Computed values

When a (10-11) film of SrO (about 15 Å thick) is calculated with r2SCAN, the computed minimum direct band gap is 2.320 eV.